r2SCAN+rVV10 predicts that MnCo₃Pt₂Ni₂ [P4̄m2] has a net magnetization of 1.44 Bohr magnetons per atom. r2SCAN predicts that HoCoC [P4₂/mmc] has a net magnetization of 1.57 Bohr magnetons per atom. r2SCAN predicts that V₄FeZn [P4/mmm] (remark: doubtful) has a net magnetization of 0.04 Bohr magnetons per atom. PBEsol gives Hf₂CrMn₃ [R3̄m] (+1.2% biaxial strain in the (10-10) plane) a net magnetization of 0.31 Bohr magnetons per atom. r2SCAN gives double perovskite LiLa₂RuO₆ (-1% uniaxial strain along [100]) a net magnetization of 0.30 Bohr magnetons per atom. vdW-DF-cx+U+SOC predicts that Eu₂H₃Br [P3̄m1] has a net magnetization of 2.32 Bohr magnetons per atom. BEEF-vdW predicts that Pd₂CoSn [F4̄3m] has a net magnetization of 0.34 Bohr magnetons per atom. LDA predicts that NbRe3S2Se6 [P-6m2] has a net magnetization of 0.00 Bohr magnetons per atom. LDA predicts that Ag2Cr3NbS8 [R-3m] (spins parallel) has a net magnetization of 0.59 Bohr magnetons per atom. r2SCAN+rVV10 gives manganese disulfide (MnS₂) [P6₃mc] (-1.2% biaxial strain in the (0001) plane) a net magnetization of 1.00 Bohr magnetons per atom. PBEsol predicts that Rb₂AgHoF₆ [P4/mcc] has a net magnetization of 0.40 Bohr magnetons per atom. PBEsol predicts that Fe₆Al₂PN [C2/m] has a net magnetization of 0.81 Bohr magnetons per atom. PBEsol predicts that Ru₃RhCo₆ [P3m1] (remark: doubtful) has a net magnetization of 0.63 Bohr magnetons per atom. r2SCAN predicts that RhCo₅Ni₄ [P3m1] (-2.25% biaxial strain in the (0001) plane, other dimensions held) has a net magnetization of 1.21 Bohr magnetons per atom. rMS-RPBEl gives CmPd₃ [Pm3̄m] (+3% uniaxial strain along [110]) a net magnetization of 0.00 Bohr magnetons per atom. LDA (VWN) gives Ta2Mn3Al [P4/mmm] a net magnetization of 0.26 Bohr magnetons per atom.